First-principles data

Q: What does scalar-relativistic Hartree-Fock give for an isolated pair of neutral Kr and Au atoms (lowest electronic state found, relative to the separate atoms) (remark: not checked against measurements)?
A: The interaction energy (0.35 Å apart) is 9709.3 eV, the interaction energy (0.4 Å apart) is 6701.0 eV, the interaction energy (0.45 Å apart) is 4726.6 eV, the interaction energy (0.5 Å apart) is 3359.2 eV, the interaction energy (0.6 Å apart) is 1792.3 eV and the interaction energy (0.7 Å apart) is 1039.8 eV.

Task: estimate the scalar-relativistic Hartree-Fock result for the helium–hafnium neutral-atom pair in isolation (state: lowest found, energy reference: free atoms) (remark: not checked against measurements; lacks spin-orbit coupling, which matters here).
Answer: interaction energy (3.25 Å apart) 0.103 eV

Task: estimate the scalar-relativistic Hartree-Fock result for the sulfur–chromium neutral-atom pair in isolation (state: lowest found, energy reference: free atoms) (remark: not checked against measurements).
Answer: interaction energy (1.1 Å apart) 44.95 eV, interaction energy (1.2 Å apart) 30.27 eV, interaction energy (1.3 Å apart) 20.61 eV, interaction energy (1.4 Å apart) 13.69 eV, interaction energy (1.5 Å apart) 8.596 eV and interaction energy (1.6 Å apart) 5.044 eV

Q: What does scalar-relativistic r2SCAN give for an isolated pair of neutral Se and Hf atoms (lowest electronic state found, relative to the separate atoms) (remark: not checked against measurements)?
A: The interaction energy (0.8 Å apart) is 493.9 eV and the interaction energy (0.9 Å apart) is 304.0 eV.

Q: What does scalar-relativistic ωB97M-V give for the lithium–cobalt neutral-atom pair in isolation (state: lowest found, energy reference: free atoms) (remark: not checked against measurements)?
A: The interaction energy (0.3 Å apart) is 707.0 eV, the interaction energy (0.35 Å apart) is 476.3 eV, the interaction energy (0.4 Å apart) is 333.5 eV, the interaction energy (0.45 Å apart) is 241.4 eV, the interaction energy (0.5 Å apart) is 179.4 eV and the interaction energy (0.6 Å apart) is 103.2 eV.

Q: What does scalar-relativistic ωB97M-V give for an isolated pair of neutral P and V atoms (lowest electronic state found, relative to the separate atoms) (remark: not checked against measurements)?
A: The interaction energy (0.45 Å apart) is 1001.7 eV, the interaction energy (0.5 Å apart) is 747.3 eV, the interaction energy (0.6 Å apart) is 445.5 eV, the interaction energy (0.7 Å apart) is 284.0 eV, the interaction energy (0.8 Å apart) is 178.3 eV and the interaction energy (0.9 Å apart) is 108.2 eV.

Task: estimate the scalar-relativistic r2SCAN result for the lutetium–osmium neutral-atom pair in isolation (state: lowest found, energy reference: free atoms) (remark: not checked against measurements).
Answer: interaction energy (0.45 Å apart) 7151.9 eV, interaction energy (0.5 Å apart) 5026.5 eV, interaction energy (0.6 Å apart) 2547.7 eV, interaction energy (0.7 Å apart) 1366.1 eV, interaction energy (0.8 Å apart) 767.5 eV and interaction energy (0.9 Å apart) 441.5 eV

Q: What does scalar-relativistic PBE0 give for an isolated pair of neutral V and Os atoms (lowest electronic state found, relative to the separate atoms) (remark: not checked against measurements)?
A: The interaction energy (0.3 Å apart) is 9721.4 eV, the interaction energy (0.35 Å apart) is 6484.8 eV, the interaction energy (0.4 Å apart) is 4419.8 eV, the interaction energy (0.45 Å apart) is 3087.5 eV, the interaction energy (0.5 Å apart) is 2216.2 eV and the interaction energy (0.6 Å apart) is 1209.9 eV.

Q: What does scalar-relativistic CCSD(T) give for the calcium–rhenium neutral-atom pair in isolation (state: lowest found, energy reference: free atoms) (remark: not checked against measurements)?
A: The interaction energy (0.7 Å apart) is 637.9 eV, the interaction energy (0.8 Å apart) is 378.4 eV and the interaction energy (0.9 Å apart) is 229.7 eV.

Q: What does scalar-relativistic Hartree-Fock give for the sodium–silver neutral-atom pair in isolation (state: lowest found, energy reference: free atoms) (remark: not checked against measurements)?
A: The interaction energy (1.1 Å apart) is 59.75 eV, the interaction energy (1.2 Å apart) is 38.60 eV, the interaction energy (1.3 Å apart) is 25.07 eV, the interaction energy (1.4 Å apart) is 16.42 eV, the interaction energy (1.5 Å apart) is 10.87 eV and the interaction energy (1.6 Å apart) is 7.250 eV.

Q: What does scalar-relativistic PBE0 give for the vanadium–yttrium neutral-atom pair in isolation (state: lowest found, energy reference: free atoms) (remark: not checked against measurements)?
A: The interaction energy (1.2 Å apart) is 45.15 eV, the interaction energy (1.3 Å apart) is 27.76 eV, the interaction energy (1.4 Å apart) is 16.64 eV, the interaction energy (1.5 Å apart) is 9.593 eV, the interaction energy (1.6 Å apart) is 5.265 eV and the interaction energy (1.8 Å apart) is 1.117 eV.

Task: estimate the scalar-relativistic MP2 result for the lithium–yttrium neutral-atom pair in isolation (state: lowest found, energy reference: free atoms) (remark: not checked against measurements; less sure, as one determinant describes the pair poorly).
Answer: interaction energy (1.3 Å apart) 10.52 eV, interaction energy (1.4 Å apart) 7.376 eV, interaction energy (1.5 Å apart) 5.296 eV and interaction energy (1.6 Å apart) 3.899 eV

Task: estimate the scalar-relativistic LDA result for the yttrium–iodine neutral-atom pair in isolation (state: lowest found, energy reference: free atoms) (remark: not checked against measurements).
Answer: interaction energy (2.4 Å apart) -3.875 eV

Q: What does scalar-relativistic MP2 give for the magnesium–gallium neutral-atom pair in isolation (state: lowest found, energy reference: free atoms) (remark: not checked against measurements)?
A: The interaction energy (0.5 Å apart) is 742.1 eV, the interaction energy (0.6 Å apart) is 435.3 eV, the interaction energy (0.7 Å apart) is 264.4 eV, the interaction energy (0.8 Å apart) is 157.2 eV, the interaction energy (0.9 Å apart) is 95.41 eV and the interaction energy (1 Å apart) is 60.17 eV.

Q: What does scalar-relativistic r2SCAN give for the carbon–cobalt neutral-atom pair in isolation (state: lowest found, energy reference: free atoms) (remark: not checked against measurements)?
A: The interaction energy (0.35 Å apart) is 918.3 eV, the interaction energy (0.4 Å apart) is 656.4 eV, the interaction energy (0.45 Å apart) is 475.3 eV and the interaction energy (0.5 Å apart) is 344.2 eV.

Q: What does scalar-relativistic PBE0 give for the manganese–ruthenium neutral-atom pair in isolation (state: lowest found, energy reference: free atoms) (remark: not checked against measurements)?
A: The interaction energy (1.2 Å apart) is 34.10 eV, the interaction energy (1.3 Å apart) is 19.19 eV, the interaction energy (1.4 Å apart) is 10.40 eV, the interaction energy (1.5 Å apart) is 5.551 eV, the interaction energy (1.6 Å apart) is 2.977 eV and the interaction energy (1.8 Å apart) is 0.546 eV.